Calculated properties

Crystal	Theory	Remark	Result
Mo(c-C(CHCH$_{3}$)CHCHCHCHCH)* → Mo* + c-C(CHCH$_{3}$)CHCHCHCHCH* on Mo(110)	harmonic transition-state theory on RPBE//rev-vdW-DF2	close to its periodic image, so may depend on the cell's size	base-10 logarithm of the forward reaction rate constant in s⁻¹ at 200 °C 8.0; base-10 logarithm of the forward reaction rate constant in s⁻¹ at 300 °C 8.9; base-10 logarithm of the forward reaction rate constant in s⁻¹ at 400 °C 9.6; log10 of the reverse rate coefficient in s⁻¹ per surface site at 300 °C, for unit coverages of the reacting species 6.1
conversion of the ring species cyclo[CH$_{2}$CH$_{2}$CH$_{2}$CH$_{2}$CHCH]* to cyclo[CH$_{2}$CH$_{2}$CH$_{2}$CHCHCH]* with release of H* onto Ru(10$\bar{1}$5)	harmonic transition-state theory on rev-vdW-DF2	this method missed its lab check on barriers	base-10 logarithm of the forward reaction rate constant in s⁻¹ at 200 °C 13.0; base-10 logarithm of the forward reaction rate constant in s⁻¹ at 300 °C 13.1; base-10 logarithm of the forward reaction rate constant in s⁻¹ at 400 °C 13.1; log10 of the reverse rate coefficient in s⁻¹ per surface site at 300 °C, for unit coverages of the reacting species 6.8; log10 γ at 300 °C, γ = reaction probability per gas-surface collision 0.0